{"compound": "CaCu2S2", "space_group": "No. 164", "method": "DFT (r2SCAN)", "net spin moment [Bohr magnetons per atom]": 0.0}
{"compound": "BaSrLa8Si6O26", "space_group": "No. 143", "method": "DFT (r2SCAN)", "net spin moment [Bohr magnetons per atom]": 0.0}
{"compound": "Bi3O2F5", "space_group": "No. 62", "method": "DFT (r2SCAN)", "net spin moment [Bohr magnetons per atom]": 0.0}
{"compound": "TlAgS", "space_group": "No. 62", "method": "hybrid DFT (HSE06)", "net spin moment [Bohr magnetons per atom]": 0.0}
{"compound": "Ta5Re", "space_group": "No. 123", "method": "r²SCAN+rVV10", "net spin moment [Bohr magnetons per atom]": 0.0}
{"compound": "LiCrTiO4", "space_group": "No. 95", "method": "DFT (r2SCAN)", "net spin moment [Bohr magnetons per atom]": 0.0}
{"compound": "LaBi3S6", "space_group": "No. 11", "method": "r²SCAN+rVV10", "net spin moment [Bohr magnetons per atom]": 0.0}
{"compound": "Ba2PdGa", "space_group": "No. 160", "method": "optB86b-vdW", "net spin moment [Bohr magnetons per atom]": 0.0}
{"compound": "GdAgGe", "space_group": "No. 189", "method": "DFT (r2SCAN)", "remark": "the magnetic order is undecided", "net spin moment [Bohr magnetons per atom]": 0.0}
{"compound": "double perovskite Ca2InOsO6", "method": "DFT (r2SCAN)", "net spin moment [Bohr magnetons per atom]": 0.0}
{"compound": "MgMo2O4", "space_group": "No. 227", "method": "r²SCANh", "net spin moment [Bohr magnetons per atom]": 0.0}
{"compound": "PdTi2O6", "space_group": "No. 136", "method": "r²SCAN+U", "net spin moment [Bohr magnetons per atom]": 0.0}
{"compound": "Bi3SbSe6", "space_group": "No. 11", "method": "r²SCAN+rVV10", "net spin moment [Bohr magnetons per atom]": 0.0}
{"compound": "Sr13Mn8O30", "space_group": "No. 2", "method": "r²SCAN+U", "net spin moment [Bohr magnetons per atom]": 0.0}
{"compound": "Mg3V2O8", "space_group": "C2/m", "method": "DFT (r2SCAN)", "net spin moment [Bohr magnetons per atom]": 0.0}
{"compound": "Rh4SnSb", "space_group": "No. 63", "method": "DFT (r2SCAN)", "net spin moment [Bohr magnetons per atom]": 0.0}